| Compound | Symmetry | Case | Method | Result |
|---|---|---|---|---|
| MgY4Zn2Al | R-3m | (10-10) surface, 4.4 Å film | PBEsol | surface energy σ 1.22 J m-2 |
| ZnRh<sub>5</sub>W<sub>4</sub> | P4/mmm, no. 123 | - | SevenNet-l3i5 (machine-learned potential) | volume per atom 15.0 Å3/atom |